Relaxed structures from a DFT study of P on N's site next to interstitial F in GaN (P63mc)

They can include metastable forms, forms that only their symmetry keeps from distorting, and reference structures, such as a clean host or a free molecule. Many lattices were held, and may come from another functional. Learned potentials proposed many of the starting structures, and made any amorphous part.

A supercell with the defect (1 F, 36 Ga, 35 N and 1 P atoms, charge +3), relaxed in r2SCAN:
73
Lattice="-7.9599 2.7574 5.1846 7.9599 -2.7574 5.1846 4.7759 8.2721 5.1846" pbc="T T T"
N -0.001 1.806 2.002
Ga 1.597 0.919 2.615
Ga -1.587 0.97 2.718
N -3.197 3.721 4.544
N 0.011 3.738 4.523
N 3.184 3.672 4.497
N 6.397 -1.833 4.648
N 1.589 0.941 4.562
N 4.775 0.92 4.562
N -1.574 1.183 4.639
Ga 4.775 4.52 5.139
Ga 1.609 4.576 5.135
Ga 6.36 1.83 5.181
Ga -3.223 1.944 5.233
Ga 3.21 1.864 5.186
Ga 0.076 1.971 5.229
Ga -1.594 4.598 5.181
Ga 4.843 -0.891 5.253
N 3.18 1.829 7.126
N 6.366 1.821 7.124
N 1.573 4.523 7.071
N 4.776 4.522 7.088
N -4.79 4.589 7.149
N -1.6 4.603 7.131
N 7.958 4.604 7.119
N -0.092 7.403 7.065
N 6.421 7.369 7.102
N 4.799 -0.929 7.186
N 0.008 1.84 7.166
N -3.179 1.874 7.171
Ga 4.892 6.358 7.443
Ga 1.342 6.325 7.546
Ga -4.805 6.427 7.743
Ga -1.643 6.434 7.744
N 3.179 7.247 7.744
Ga 1.599 0.945 7.803
Ga 4.771 0.934 7.788
Ga 7.938 0.909 7.776
Ga 6.377 3.639 7.751
Ga 9.498 3.649 7.756
Ga -3.196 3.711 7.804
Ga -0.027 3.67 7.791
Ga 3.164 3.655 7.779
Ga 7.999 6.443 7.783
Ga 0.031 9.197 7.798
Ga -1.594 1.079 7.907
P 3.077 6.368 9.289
F 5.499 6.276 9.515
N 1.396 6.239 9.56
N 1.574 0.882 9.733
N 3.099 3.549 9.728
N -0.065 3.594 9.73
N 6.339 3.673 9.695
N 9.518 3.675 9.746
N -1.589 6.423 9.69
N 8.088 6.458 9.726
N 0.044 9.183 9.734
N -3.158 9.154 9.767
Ga 11.137 4.58 10.003
Ga 4.691 4.426 10.33
Ga 7.9 4.634 10.311
Ga -1.543 10.106 10.335
Ga 0.029 1.8 10.437
Ga 3.156 1.767 10.394
Ga 1.503 4.44 10.379
Ga -0.03 7.356 10.352
Ga 6.672 7.487 10.451
Ga 3.334 7.885 10.794
N 1.569 4.594 12.303
N 4.732 4.624 12.254
N 6.38 7.362 12.331
N 3.186 7.437 12.584
Ga 4.826 6.41 12.958

A supercell with the defect (1 F, 36 Ga, 35 N and 1 P atoms, charge +3), relaxed in HSE06:
73
Lattice="-7.9599 2.7574 5.1846 7.9599 -2.7574 5.1846 4.7759 8.2721 5.1846" pbc="T T T"
N -0.003 1.804 2.003
Ga 1.597 0.919 2.614
Ga -1.586 0.969 2.724
N -3.198 3.721 4.545
N 0.013 3.735 4.524
N 3.183 3.674 4.499
N 6.397 -1.831 4.642
N 1.593 0.941 4.563
N 4.775 0.919 4.563
N -1.573 1.179 4.647
Ga 4.773 4.523 5.137
Ga 1.608 4.578 5.135
Ga 6.36 1.828 5.181
Ga -3.223 1.946 5.23
Ga 3.212 1.867 5.187
Ga 0.079 1.97 5.227
Ga -1.591 4.595 5.179
Ga 4.843 -0.894 5.252
N 3.181 1.832 7.128
N 6.366 1.822 7.125
N 1.572 4.527 7.071
N 4.776 4.529 7.088
N -4.79 4.588 7.149
N -1.599 4.602 7.131
N 7.958 4.603 7.116
N -0.088 7.399 7.066
N 6.416 7.366 7.102
N 4.801 -0.931 7.187
N 0.01 1.842 7.164
N -3.181 1.874 7.169
Ga 4.886 6.361 7.441
Ga 1.344 6.325 7.551
Ga 6.374 3.641 7.749
Ga -4.806 6.425 7.745
Ga -1.64 6.431 7.745
Ga 1.6 0.945 7.803
Ga 4.772 0.934 7.787
Ga 7.938 0.907 7.775
Ga 9.492 3.645 7.752
Ga -3.198 3.711 7.803
Ga -0.025 3.671 7.79
Ga 3.165 3.66 7.779
Ga 7.998 6.442 7.781
N 3.181 7.244 7.763
Ga 0.033 9.195 7.797
Ga -1.593 1.089 7.904
P 3.074 6.37 9.297
F 5.483 6.29 9.538
N 1.392 6.236 9.56
N 1.574 0.882 9.734
N -0.063 3.593 9.732
N 3.103 3.552 9.73
N 6.342 3.673 9.695
N 9.519 3.675 9.742
N -1.593 6.423 9.692
N 8.086 6.458 9.726
N 0.043 9.182 9.734
N -3.158 9.156 9.762
Ga 11.138 4.583 9.957
Ga 4.697 4.408 10.339
Ga 7.903 4.634 10.312
Ga -0.034 7.354 10.349
Ga -1.543 10.107 10.334
Ga 0.026 1.798 10.436
Ga 3.155 1.769 10.391
Ga 1.503 4.439 10.377
Ga 6.677 7.49 10.45
Ga 3.317 7.888 10.803
N 1.57 4.591 12.302
N 4.735 4.619 12.257
N 6.384 7.363 12.329
N 3.188 7.437 12.589
Ga 4.835 6.406 12.951

A supercell with the defect (1 F, 36 Ga, 35 N and 1 P atoms, charge +3), relaxed in PBEsol:
73
Lattice="-7.9599 2.7574 5.1846 7.9599 -2.7574 5.1846 4.7759 8.2721 5.1846" pbc="T T T"
N 0 1.81 2
Ga 1.596 0.922 2.618
Ga -1.591 0.979 2.708
N -3.197 3.723 4.548
N 0.013 3.726 4.525
N 3.184 3.671 4.499
N 6.396 -1.837 4.646
N 1.589 0.939 4.565
N 4.776 0.922 4.564
N -1.579 1.172 4.631
Ga 4.776 4.519 5.134
Ga 1.607 4.572 5.135
Ga 4.841 -0.89 5.25
Ga 6.362 1.83 5.184
Ga -3.222 1.943 5.235
Ga 3.21 1.865 5.193
Ga 0.07 1.959 5.232
Ga -1.587 4.587 5.185
N 3.179 1.841 7.134
N 6.366 1.821 7.126
N 1.569 4.521 7.071
N 4.781 4.521 7.083
N -1.599 4.603 7.134
N 7.96 4.605 7.123
N -0.102 7.411 7.062
N 6.419 7.372 7.105
N 4.793 -0.92 7.183
N 0.004 1.839 7.168
N -3.179 1.873 7.172
N -4.79 4.589 7.152
Ga 4.886 6.359 7.416
Ga 1.324 6.324 7.535
Ga 6.38 3.639 7.75
Ga -4.807 6.427 7.748
N 3.169 7.268 7.691
Ga 4.769 0.939 7.791
Ga 7.939 0.909 7.777
Ga 1.599 0.95 7.805
Ga -3.196 3.709 7.806
Ga -0.029 3.667 7.794
Ga 3.168 3.672 7.785
Ga 9.504 3.654 7.76
Ga -1.64 6.432 7.753
Ga 7.997 6.445 7.784
Ga 0.03 9.202 7.801
Ga -1.595 1.061 7.9
P 3.084 6.346 9.234
N 1.39 6.247 9.549
F 5.485 6.249 9.546
N 1.577 0.891 9.735
N -0.06 3.598 9.733
N 3.112 3.569 9.738
N 6.354 3.66 9.695
N -1.584 6.424 9.695
N 8.083 6.461 9.726
N 0.042 9.188 9.735
N 9.522 3.675 9.75
N -3.16 9.159 9.772
Ga 11.136 4.579 10.054
Ga 7.904 4.636 10.309
Ga -1.541 10.114 10.334
Ga 0.027 1.802 10.435
Ga 3.158 1.775 10.397
Ga 4.721 4.399 10.355
Ga 1.504 4.453 10.383
Ga -0.027 7.362 10.356
Ga 6.668 7.487 10.458
Ga 3.325 7.855 10.762
N 1.569 4.597 12.307
N 4.735 4.621 12.269
N 6.379 7.366 12.339
N 3.185 7.431 12.557
Ga 4.821 6.417 12.96

A supercell with the defect (1 F, 36 Ga, 35 N and 1 P atoms, charge +3), relaxed in RPBE:
73
Lattice="-7.9599 2.7574 5.1846 7.9599 -2.7574 5.1846 4.7759 8.2721 5.1846" pbc="T T T"
N 0.006 1.815 1.996
Ga 1.596 0.925 2.625
Ga -1.596 0.997 2.684
N 0.014 3.713 4.522
N 3.187 3.669 4.498
N 1.586 0.933 4.571
N 4.778 0.926 4.563
N -1.581 1.15 4.611
N -3.193 3.723 4.552
N 6.398 -1.857 4.658
Ga 4.781 4.519 5.13
Ga 1.607 4.565 5.127
Ga 3.17 7.331 5.057
Ga 4.846 -0.887 5.244
Ga 6.366 1.832 5.185
Ga -3.213 1.937 5.238
Ga 0.063 1.945 5.236
Ga 3.209 1.866 5.198
Ga -1.578 4.578 5.187
N 6.368 1.817 7.125
N 3.177 1.853 7.141
N 1.561 4.507 7.064
N 4.792 4.509 7.078
N -1.597 4.606 7.136
N 7.971 4.605 7.129
N -0.132 7.431 7.052
N 6.419 7.375 7.118
N 4.781 -0.907 7.178
N -0.006 1.828 7.172
N -3.169 1.867 7.176
N -4.788 4.59 7.156
Ga 4.895 6.347 7.407
Ga 1.267 6.309 7.494
N 3.142 7.303 7.543
Ga 6.39 3.634 7.748
Ga -4.81 6.429 7.748
Ga 4.766 0.948 7.793
Ga 7.943 0.911 7.773
Ga 1.599 0.957 7.808
Ga -3.192 3.705 7.806
Ga -0.036 3.654 7.796
Ga 3.173 3.69 7.793
Ga 9.525 3.665 7.781
Ga -1.651 6.435 7.763
Ga 8.002 6.448 7.784
Ga 0.025 9.211 7.808
Ga -1.595 1.019 7.904
P 3.063 6.342 9.111
N 1.386 6.265 9.516
F 5.464 6.215 9.604
N 1.587 0.903 9.739
N -0.05 3.605 9.735
N 3.13 3.601 9.749
N 6.366 3.646 9.693
N -1.574 6.427 9.701
N 8.081 6.467 9.725
N 0.043 9.193 9.742
N 9.533 3.68 9.771
N -3.17 9.169 9.799
Ga 7.903 4.641 10.298
Ga -1.541 10.121 10.339
Ga 0.029 1.805 10.431
Ga 3.165 1.787 10.401
Ga 4.752 4.387 10.384
Ga 1.512 4.475 10.386
Ga -0.02 7.371 10.363
Ga 6.67 7.487 10.478
Ga 3.328 7.802 10.698
N 1.569 4.61 12.311
N 4.732 4.63 12.289
N 6.37 7.37 12.357
N 3.188 7.415 12.504
Ga 4.804 6.43 12.989
